Simulation summary

Crystal; Space group; Method; Result
CaLaFeVO6; Pc; r2SCAN+U; "magnitude of CQ(V) 6.54 MHz; highest-frequency V NQR line 1.40 MHz"
avogadrite (KBF4); Pnma; r2SCAN meta-GGA; "magnitude of CQ(B) 0.122 MHz; highest-frequency B NQR line 0.068 MHz"
antiperovskite Co3MgC; -; r2SCAN meta-GGA; "magnitude of CQ(Co) 42.0 MHz; highest-frequency Co NQR line 8.44 MHz; electric field gradient Vzz at C -0.40 ×10²¹ V/m²; quadrupole asymmetry parameter for carbon 0.00"
BaSrPd2Tl4; Amm2; r2SCAN meta-GGA; "magnitude of CQ(Sr) 37.1 MHz; highest-frequency Sr NQR line 5.80 MHz"
cesium uranium chloride (Cs2UCl6); No. 164; r2SCAN+U; "magnitude of CQ(Cl) 6.95 MHz; highest-frequency Cl NQR line 3.53 MHz"
titanium vanadium oxide (TiVO4); No. 65; r2SCAN+U; "magnitude of CQ(V) 11.6 MHz; highest-frequency V NQR line 2.47 MHz"
palladium gallium antimonide (Pd3GaSb); No. 11; r2SCAN meta-GGA; "magnitude of CQ(Sb) 132 MHz; highest-frequency Sb NQR line 35.5 MHz"
Ca-Ni-Sn compound Ca2Ni2Sn; No. 15; r2SCAN meta-GGA; "magnitude of CQ(Ni) 4.70 MHz; highest-frequency Ni NQR line 2.38 MHz; electric field gradient Vzz at Sn -4.96 ×10²¹ V/m²; quadrupole asymmetry parameter for tin 0.17"
La2InRhO6; P21/c; r2SCAN meta-GGA; "magnitude of CQ(In) 29.1 MHz; highest-frequency In NQR line 4.79 MHz; electric field gradient Vzz at Rh -1.09 ×10²¹ V/m²; quadrupole asymmetry parameter for rhodium 0.73"
Ti-V-Mn compound Ti6VMn2; No. 12; r2SCAN meta-GGA; "magnitude of CQ(Mn) 5.26 MHz; highest-frequency Mn NQR line 1.53 MHz"
Ag3TeS3I; No. 160; r2SCAN+rVV10; "magnitude of CQ(S) 31.4 MHz; highest-frequency S NQR line 16.6 MHz; electric field gradient Vzz at I -17.6 ×10²¹ V/m²; quadrupole asymmetry parameter for iodine 0.00; magnitude of CQ(I) 293 MHz; highest-frequency I NQR line 87.9 MHz"
lithium manganese titanium sulfide (Li4MnTi3S8); No. 166; r2SCAN meta-GGA; "magnitude of CQ(Ti) 7.19 MHz; highest-frequency Ti NQR line 1.51 MHz"